Simulation summary

According to ωB97M-V//PBE0-D3(BJ), the gas-phase reaction Mg(NH2)2 → Mg(NH2) + NH2 (remark: not checked against measurements) has a bond dissociation enthalpy at 298 K of 359.8 kJ/mol, a Gibbs energy of reaction at 298 K and 1 bar of 316 kJ/mol, a Gibbs energy of reaction at 500 K and 1 bar of 286 kJ/mol and a Gibbs energy of reaction at 700 K and 1 bar of 257 kJ/mol.
According to transition-state theory on r2SCAN-D4//PBE0-D3(BJ), the gas-phase reaction Sb(vinyl)3 → SbH(vinyl)2 + C2H2 (remark: not checked against measurements) has a log10 of the high-pressure rate constant in s⁻¹ (200 °C) of -17.0, a log10 of the high-pressure rate constant in s⁻¹ (300 °C) of -11.5 and a log10 of the high-pressure rate constant in s⁻¹ (400 °C) of -7.7.
According to rev-vdW-DF2, Br-adsorbed γ-TiAl(110), Al-terminated (1.37 nm² cell) (remark: not checked against measurements) has a mean formation energy per adsorbate (0.7 per nm², against Br2(g)) of -1.88 eV and a mean formation energy per adsorbate (2.9 per nm², against Br2(g)) of -1.89 eV.
At the one-shot HSE06 on r2SCAN+rVV10 orbitals and geometries level, a free-standing (110) film of 8 cation layers cut from polar orthorhombic (Pca21) Hf0.5Zr0.5O2 (polar axis c, Hf and Zr in alternate planes, with 4 H2O taken up on each face per 37 Å² cell) (remark: not checked against measurements; some molecules are loosely bound and turn easily; sensitive to the arrangement of H) shows a change in ionisation energy from the bare film (from the bulk band edge, mean of both faces) of 0.63 eV.